DFT results

r2SCAN-L predicts that YFe2Al2 [#139] (ferromagnetic) has a D(E) averaged from about 0.4 eV below to about 0.4 eV above EF of 0.896 states/eV per atom, a spin polarization near EF of -23.83 % and a highest spin moment of any atom of 1.378 μB.
DFT (r2SCAN) predicts that Li2CaAg2Bi2 [#166] has a density ρ of 7.041 g/cm^3, a ⟨dNN⟩ of 2.926 Å, a unit-cell edge length a of 4.771 Å, a lattice constant c of 24.69 Å and an average nearest-neighbor distance at the 10-coordinate Bi site of 3.094 Å.
DFT (r2SCAN) gives Hf3MoN3 [R3m] (at 3 GPa) a unit-cell edge length a of 3.114 Å, a lattice constant c of 31.40 Å, a density ρ of 12.72 g/cm^3, a ⟨dNN⟩ of 2.203 Å, a minimum first-shell distance around Hf of 2.182 Å and a largest Hf–ligand distance in the first coordination shell of 2.273 Å.
MACE-MPA-0 (machine-learned potential) predicts that CuIn2SbSe2 [#119] has a mean atomic volume of 28.9 Å3/atom.
WC gives YZnPb [#194] ((11-20) biaxial strain, ε = -2.25%) a D(E) averaged from about 0.4 eV below to about 0.4 eV above EF of 0.202 states/eV per atom.
DFT (r2SCAN) gives Rb2LiCdF6 [#225] ((001) biaxial strain, ε = +1%) a mean atomic volume of 14.9 Å3/atom.
B3PW91 predicts that Hf2Zr2Se7Te [#6] (+0.75% uniaxial deformation along [100]) has a theoretical band gap of 0.86 eV.
DFT (r2SCAN) predicts that Rb2KHg3Bi2 [#166] has a density ρ of 6.980 g/cm^3, a ⟨dNN⟩ of 3.413 Å, a unit-cell edge length a of 6.356 Å and a lattice constant c of 25.09 Å.